First-principles data

1. monoclinic BaBiO3 (No. 12), (001) plane strained biaxially by +2%: DFT (PBEsol) density of states within about 0.2 eV of the Fermi energy 0.060 states/eV per atom, strain energy 6.789 meV atom⁻¹, avg. in-plane stress (+ = tension) 3.284 GPa
2. N1 Sn1 Sr1 (No. 129): hybrid DFT (HSE06) density of states within about 0.2 eV of the Fermi energy 0.157 states/eV per atom, arithmetic mean of the Voigt and Reuss shear moduli 39.39 GPa, polycrystalline Young's modulus (Hill) 98.90 GPa, elastic modulus C11 90.61 GPa, elastic modulus C12 51.59 GPa, elastic modulus C13 32.21 GPa
3. Au2 Na1 Rb1 S1 Se1 (No. 38): DFT (PBEsol) average volume per atom 28 Å³ per atom
4. Al1 Cu1 Ga1 Ni1 (No. 99): DFT (PBEsol) elastic modulus C13 136.4 GPa, elastic modulus C33 170.9 GPa, elastic modulus C44 90.41 GPa, isotropically averaged Drude plasma energy 6.798 eV, in-plane Drude plasma frequency 7.092 eV, c-axis unscreened plasma energy 6.167 eV
5. Co1 Ir1 Si4 Ta2 Zr2 (No. 21): PBEsol+SOC net magnetic moment μ 0.1 μB per atom
6. Ag2 Ca1 In1 (No. 225), at a pressure of 6 GPa: DFT (PBEsol) density of states within about 0.2 eV of the Fermi energy 0.416 states/eV per atom, avg. Fermi velocity vF 7.975 10⁵ m/s
7. Mg1 S1 Se1 Zn1 (No. 115), (001) plane strained biaxially by +2%: r2SCAN0 computed lowest direct band-gap energy E_dir 4.139 eV
8. Cs2CdZrO4 (I-4): optB88-vdW average volume per atom 22 Å³ per atom
9. LaRuAsO (P4/nmm): hybrid DFT (HSE06) density of states within about 0.2 eV of the Fermi energy 0.159 states/eV per atom
10. S1 Sb1 (No. 164), under +2.25% shear between [11-20] and [0001]: PET-OMat-S+D3(BJ) (machine-learned potential) (remark: without LO-TO splitting) highest-frequency Γ mode without LO–TO splitting 263 cm^-1
11. Al1 O1 P1 Se2 Te1 (No. 1): mBEEF average volume per atom 27 Å³ per atom
12. Ag2 B2 S1 Se1 Te2 (No. 5): DFT (PBEsol) directional harmonic mean hole mass ⟨1/mh*⟩⁻¹ 0.358 mₑ
13. Ga1 K1 S4 Sn1 (No. 82), (001) plane strained biaxially by -0.75%: DFT (LDA) average volume per atom 26 Å³ per atom
14. Rh1 S1 Y1 (No. 216): DFT (PBEsol) average volume per atom 19 Å³ per atom
15. Ir1 Nb3 (No. 223): DFT (r2SCAN) ρ 11.45 g/cc, mean nearest-neighbour distance 2.651 Å, unit cell dimension a 5.150 Å, mean interatomic distance between iridium and its 12 nearest neighbouring atoms 2.879 Å [lab value: density = 11.52 g/cm³, a = 5.135 Å (A15)]
16. As1 Nb1 Zr1 (No. 139), with the lattice vectors of ZrNbSb: DFT (PBEsol) lowest optical phonon frequency at Γ (imaginary shown as negative) 92.63 cm^-1